Calculated properties

Formula & Symmetry & System & Functional & Remark & Result \\
\hline
gaseous FeI2(CO)3 & - & name: tricarbonyldiiodoiron & G0W0@ωB97X-D3(BJ)//ωB97X-D3(BJ) & not checked against measurements; a ground state's spin is unsure & binding energy of occupied level 25 (counted from the highest, with levels of like energy grouped) 20.6 eV; binding energy of occupied level 26 (counted from the highest, with levels of like energy grouped) 20.9 eV; binding energy of occupied level 27 (counted from the highest, with levels of like energy grouped) 36.2 eV; binding energy of occupied level 28 (counted from the highest, with levels of like energy grouped) 37.0 eV \\
hexagonal La$_{2}$O$_{3}$ & - & $\mathrm{Si_{La}}$, charge +1, nearly C3v symmetry, local vibrational mode: the 2nd highest of 3, mostly of atoms other than the defect's Si & DFT (r2SCAN) & - & share of the mode's kinetic energy (on an O 1.68 Å from the defect's Si) 0.48; share of the mode's kinetic energy (on an O 1.65 Å from the defect's Si, the highest in share of 3 such) 0.15; share of the mode's kinetic energy (on an O 1.65 Å from the defect's Si, the 2nd highest in share of 3 such) 0.15; share of the mode's kinetic energy (on an O 1.65 Å from the defect's Si, the 3rd highest in share of 3 such) 0.15; share of the mode's kinetic energy (on the defect's Si) 0.06 \\
BN & F-43m & Be on B's site next to interstitial H, charge 0 & DFT (r2SCAN) & such values missed their lab check & initial-state N 1s binding-energy shift from the perfect crystal (one atom 1.5 Å from the defect's centre, the lower in value of 2 sorts there) -0.44 eV; initial-state N 1s binding-energy shift from the perfect crystal (one atom 1.5 Å from the defect's centre, the higher in value of 2 sorts there) 0.74 eV; initial-state N 1s binding-energy shift from the perfect crystal (mean over 2 atoms 1.9 Å from the defect's centre) -0.86 eV; initial-state N 1s binding-energy shift from the perfect crystal (mean over 2 atoms 2.7 Å from the defect's centre) 0.11 eV \\
cyclo[C(CH2CH3)(SiI3)CHCHCHCH] adsorbed on Co/Si-terminated CoSi2(110) & - & - & rev-vdW-DF2 & this method missed its lab check & adsorption energy (negative if bound) -1.22 eV; formation energy (against CH4(g), SiH4(g), HI(g) and H2(g)) 3.78 eV \\
Sn_1 on Mg(0001) & - & - & transition-state theory on PBEsol & the same calculation in r2SCAN+rVV10 missed its lab check on barriers; the prefactor is assumed, and may be tenfold off; only a scale, as the barrier is under 3 kT & rate per path of hopping in the easiest direction (25 °C) 6.5e+11 s⁻¹; rate per path of hopping in the easiest direction (100 °C) 1.3e+12 s⁻¹; rate per path of hopping in the easiest direction (250 °C) 3e+12 s⁻¹; rate per path of hopping in the easiest direction (400 °C) 5.2e+12 s⁻¹ \\
amorphous indium-zinc oxide (5:1 In:Zn) & - & O atom (bonded to 2 In and 1 Zn; 3.98 Å from the defect) at interstitial H (charge -1; as H on metal; nearest metals In at 1.9 Å, In at 2.0 Å, In at 2.9 Å, Zn at 3.1 Å and Zn at 3.4 Å) & DFT (r2SCAN) & not checked against measurements; a learned potential made the glass; usually not the lowest form at this charge; without the cell's charged background, about 0.2 eV higher per unit of positive charge; with the core hole its sign may differ & initial-state O 1s binding-energy shift (relative to its element's mean in the defect-free film) 0.32 eV; initial-state O 1s binding-energy shift (relative to the same atom without the defect) 0.05 eV \\
the gas-phase oxygen transfer Ir(CH2CHCH2)(CO)2 + N2O → IrO(CH2CHCH2)(CO)2 + N2 & - & - & r2SCAN-D4//ωB97X-D3(BJ) & the same calculation in ωB97M-V missed its lab check on activation energies; a far lower saddle may exist & transition-state enthalpy at 298 K (relative to the separated reactants, singlet path, step 2 of 2) 167.4 kJ/mol \\
amorphous indium-zinc oxide (1:3 In:Zn) & - & O atom (bonded to 4 Zn; 2.99 Å from the defect) at interstitial H (charge -1; as H on metal; nearest metals Zn at 1.6 Å, In at 1.9 Å, Zn at 2.7 Å, Zn at 3.0 Å and Zn at 3.1 Å) & HSE06 on r2SCAN geometries & such values missed their lab check; a learned potential made the glass; usually not the lowest form at this charge; the sign means little, as η is near 1 & quadrupole coupling C_Q of ¹⁷O -2.26 MHz \\
N migration toward the interior of molybdenum at its stepped (321) surface & - & most weakly bound N adatom at a coverage of 5.4 atoms/nm² (3 per cell), the rest remaining adsorbed, from its most stable surface site to its most stable subsurface site within 2.15 Å of the surface & r2SCAN+rVV10 on rescaled rev-vdW-DF2 geometries & not checked against measurements; a whole plane shifted sideways, so it may depend on the slab's size; the highest saddle may be that of a move along the surface; the saddle leads to a state with another adatom moved & overall barrier (without zero-point energy) 1.95 eV \\
low-density a-InGaZnO$_{4}$ model with ρ = 5.24 g·cm⁻³ & - & In atom (bonded to 4 O and 1 H; to 5 O without the defect; 1.84 Å from the defect) at an O vacancy holding two H (charge 0; as two H on metals; the missing O was bonded to 1 In, 1 Ga and 1 Zn; nearest metals Ga at 1.7 Å, Zn at 2.0 Å, In at 2.6 Å, Zn at 3.0 Å and In at 3.6 Å) & DFT (r2SCAN) & such values missed their lab check, which had only other elements; a learned potential made the glass; includes a lasting rearrangement of the glass & quadrupole coupling C_Q of ¹¹⁵In -174 MHz; field-gradient asymmetry η 0.52 \\
In$_{2}$O$_{3}$ (amorphous) & - & O atom (bonded to 4 In; 3.56 Å from the defect) at an O vacancy (charge +2; the missing O was bonded to 4 In; nearest metals In at 2.5 Å, In at 2.5 Å, In at 2.5 Å, In at 2.7 Å and In at 3.5 Å) & LAK on r2SCAN geometries & such values missed their lab check; a learned potential made the glass & quadrupole coupling C_Q of ¹⁷O -3.04 MHz \\
the gas-phase ligand exchange Si(OCH3)4 + Zn(C2H5)2 → Si(CH2CH3)(OCH3)3 + Zn(C2H5)(CH3O) & - & - & PW6B95-D3(BJ)//ωB97X-D3(BJ) & not checked against measurements & activation enthalpy at 298 K (from separated reactants, singlet path) 61.7 kJ/mol \\